Crystal	Symmetry	System	Theory	Remark	Result
trigonal YAuTe2	P3m1, trigonal	-	HSE06 hybrid DFT	-	calculated bandgap energy 1.09 eV
tetragonal HgBeTe2	P-42c, tetragonal	-	HSE06 hybrid DFT	-	calculated E_g^dir 1.58 eV; calculated electronic band gap E_g with SOC included 1.34 eV
orthorhombic Sm4Re3Al5(013) slab	Amm2, orthorhombic	-	r2SCAN meta-GGA	-	surface formation energy 1.59 J/m^2
Cd4ZnO5	I4/m	-	r2SCAN+rVV10	-	G 58 GPa; Young modulus 154 GPa
monoclinic Ag3Au6Zn(311) slab	P21/m, monoclinic	-	r2SCAN meta-GGA	-	surface formation energy 0.90 J/m^2
rhombohedral CeZrC2(10-14) slab	R-3m, rhombohedral	slab: large	r2SCAN meta-GGA	-	DFT-r2SCAN adsorption energy of atomic fluorine -1.37 eV
KMg2(BF4)F4	C2/m	-	r2SCAN meta-GGA	-	crystallographic density D_x 2.28 g/cm^3; E_coh 4.92 eV per atom
Bi3Ge5BTeO18	P1	-	r2SCANh	-	calculated E_g^dir 4.67 eV; crystallographic density D_x 5.93 g/cm^3; decomposition energy (negative if stable) 45 meV per atom
ZrBi	P63/mmc	-	r2SCAN+rVV10	-	G 39 GPa; Young modulus 102 GPa
monoclinic MnTi3O8	P2, monoclinic	-	r2SCAN+U	-	formation energy per atom -2.91 eV per atom
hexagonal CsNaSe2(10-10) slab	P63/mmc, hexagonal	-	r2SCAN+rVV10	-	ionization potential (semilocal DFT) 3.46 eV; CBM depth below vacuum (semi-local functional) 2.65 eV
monoclinic Hg2Be2AuAlTe6	C2, monoclinic	-	r2SCAN+rVV10	-	G 22 GPa; Young modulus 59 GPa
tetragonal CsRbTl2Te4	I422, tetragonal	-	r2SCAN+rVV10	-	crystallographic density D_x 6.22 g/cm^3; decomposition energy (negative if stable) 11 meV per atom; E_coh 2.72 eV per atom
Ba5AuTa24O66	C2	-	r2SCAN meta-GGA	the magnetic order is undecided	magnetic moment per atom 0.01 Bohr magnetons per atom
orthorhombic Ag2ZnCl4	Pnma, orthorhombic	-	r2SCAN+U, scaled to measurement	-	Mn²⁺ luminescence energy from r2SCAN+U 2.38 eV
MnTa3S6	Cmc21	-	r2SCAN+rVV10	-	crystallographic density D_x 6.77 g/cm^3; E_coh 5.90 eV per atom; N(E_F) 0.329 per eV per atom